We ran r²SCAN on Cd2GeP4 (space group Pnma, no. 62) and found that its bandgap pressure coefficient α_P is 11.9 meV/GPa, its calculated volume deformation potential of the band gap a_V is -0.73 eV and its bulk modulus (K) is 60.8 GPa.
We ran r²SCAN on LaRuGa4 (space group Cmcm, no. 63) and found that its Ru–Ga nearest-neighbor distance is 2.45 Å, its NN Ga–Ga separation is 2.59 Å and its La–Ga nearest-neighbor distance is 3.09 Å.
We ran r²SCAN on SrPdAgGa2 (space group I-4m2, no. 119) and found that its unsigned quadrupole coupling constant (QCC) of Ga is 5.28 MHz and its position of the highest-frequency peak in the gallium NQR spectrum is 2.75 MHz.
When SrRh3Ge2 (space group P6/mmm, no. 191) is calculated with r²SCAN, the stiffness matrix element C11 is 229 GPa, the stiffness matrix element C12 is 69.0 GPa, the stiffness matrix element C13 is 110 GPa, the stiffness matrix element C33 is 295 GPa and the stiffness matrix element C44 is 80.9 GPa.